Computed values

Within GGA-PBEsol, MgMoRuIr (F-43m) is found to have a density of states within about 0.2 eV of the Fermi level of 1.228 states/eV per atom, a mean Fermi velocity of 2.139 10⁵ m/s, an elastic constant C11 of 227.1 GPa, an elastic constant C12 of 243.1 GPa and an elastic constant C44 of 99.70 GPa.
LaAu2ZnAl2 (P-3m1) (on the lattice of LaAu2ZnGa2) was studied in r²SCAN, where its density of states within about 0.2 eV of the Fermi level equals 0.475 states/eV per atom, its Drude plasma energy (mean over directions) equals 5.093 eV, its Drude plasma energy (in the basal plane) equals 5.685 eV, its Drude plasma energy (along c) equals 3.632 eV, its resistivity times mean free path, ρλ (mean over directions) equals 12.82 10⁻¹⁶ Ω m² and its resistivity times mean free path, ρλ (in the basal plane) equals 10.82 10⁻¹⁶ Ω m².